## Sb₂Se₂Te (R3m, no. 160)
hybrid DFT (HSE06) results
calculated least direct gap: 0.50 eV

## cesium calcium telluride (Cs₂CaTe₂) (Ibam, no. 72)
HSEsol results
calculated least direct gap: 3.30 eV
calculated band gap with spin-orbit coupling: 2.87 eV
density: 3.83 g/cm³
energy above competing phases: 44 meV/atom

## AuO₁₆Si₇ (C2, no. 5)
hybrid DFT (HSE06) results
calculated least direct gap: 1.08 eV

## bismuth tantalum oxide (Bi₄Ta₂O₁₁) (P1̄, no. 2)
hybrid DFT (HSE06) results
calculated least direct gap: 4.14 eV
density: 9.16 g/cm³
energy above competing phases: -1 meV/atom
experimental value: Bi4Ta2O11 (phase not stated): density = 9.306 g/cm³ (from XRD lattice parameters)